First-principles data

HISS run on Mo vacancy near the interface of a-HfO2 on single-layer MoS2, 3.1 Å into monolayer MoS2 from interface 2, site bonded to 6 S (remark: one site in one model; the carrier is trapped on other atoms nearby; not converged with the cell's size; a broken-symmetry spin state; the same calculation in HSE06 missed its lab check) finished: +2/+1 transition energy above the valence-band top of single-layer MoS2 = 0.71 eV
HSE06+D3(BJ) run on O vacancy near the interface of amorphous SiO2 on single-layer MoS2, a-SiO2 side, 3.2 Å from interface 2, site with 2 Si nearest neighbors (remark: one site in one model; one charge is only metastable; this method missed its lab check) finished: +1/0 transition energy above the valence-band top of single-layer MoS2 = -1.00 eV, (+1/0) transition level below the conduction band minimum of monolayer MoS2 = 3.12 eV, ε(+1/0) − E_VBM, a-SiO2 = 1.75 eV, energy from the +1/0 transition level up to the amorphous SiO2 CBM = 5.72 eV